DFT results

With r2SCAN, we obtain for Sc$_5$RuRh$_4$ (P4/mmm) an unscreened free-electron (Drude) plasma energy of 4.33 eV, a smallest principal value of unscreened ħω_p of 4.20 eV, an energy of the lowest plasmon mode of 10.87 eV, a Q$_{LSP}$ (−ε′/ε″) at 633 nm of 0.52, a solar absorptance α$_s$ (opaque) of 40 % and a daylight transmittance of a 10 nm film of 44 %.
With r2SCAN, we obtain for SrSmCuSe$_2$S (Cmcm) (remark: 4f levels left out) a hull distance of 0.0 meV/atom and a volumetric mass density of 5.67 g/cm3.
Calculations on BaMg$_2$Ag$_2$Sn$_2$ (R$\bar{3}$m) with r2SCAN yield a Ba 5p orbital occupancy per atom of 6.0, an E$_F$-referenced center of mass of the occupied Ba 5p partial DOS of -14.13 eV, an Ag 4d orbital occupancy per atom of 9.8, an E$_F$-referenced center of mass of the occupied Ag 4d partial DOS of -5.29 eV, a Sn 5s orbital occupancy per atom of 1.7 and an E$_F$-referenced center of mass of the occupied Sn 5s partial DOS of -7.45 eV.
With r2SCAN shifted to the HSE06 gap, we obtain for Rb3Ac2PuO6 (C2/m) a calculated onset–gap separation (E$_{onset}$ − E$_{gap}$) of 0.26 eV, a lowest photon energy with direct absorption coefficient α$_{dir}$ ≥ 10 μm⁻¹ of 5.63 eV, an absorption coefficient at 589 nm from direct transitions of 0.00 per μm and an ideal solar cell efficiency for a 0.5 μm thick absorber with direct absorption only of 12.6 %.
Calculations on PdBiSb (P2$_1$/m) with r2SCAN+rVV10 yield a shortest Pd–Sb distance of 2.72 Å and a shortest Pd–Bi distance of 2.84 Å.
With r2SCAN+U, we obtain for NaLiUI$_6$ (P$\bar{3}$1c) a shortest Li–I distance of 3.03 Å, a shortest U–I distance of 3.03 Å and a shortest Na–I distance of 3.24 Å.
Calculations on ScRhBi$_2$ (P4/nmm) with r2SCAN yield a volumetric mass density of 10.2 g/cm3.
With HSE06, we obtain for KNa$_2$ZrF$_8$ (P2/m) a calculated minimum direct band gap of 4.24 eV.
Calculations on C$_{21}$H$_{15}$NS$_2$ (P$\bar{1}$) with r2SCAN+rVV10 yield a C 2p orbital occupancy per atom of 2.8, a mean energy of the filled carbon 2p states measured from the valence band edge of -4.96 eV, a H 1s orbital occupancy per atom of 0.7, a mean energy of the filled hydrogen 1s states measured from the valence band edge of -5.99 eV, a N 2p orbital occupancy per atom of 3.5 and a mean energy of the filled nitrogen 2p states measured from the valence band edge of -3.80 eV.
With r2SCAN, we obtain for AcGa (Cmcm) a reflectance dip wavelength of 400 nm and a reflectivity at the dip wavelength of 48 %.
Calculations on La$_5$AuS$_4$ (C2/m) with r2SCAN+rVV10 yield a CIELAB lightness L* of 63, an a* value of 20, a b* of 27 and a chroma (C*$_{ab}$) of 33.
With r2SCAN, we obtain for LaYRhGe (Amm2) a mean interband ε″ (800–2500 nm) of 20.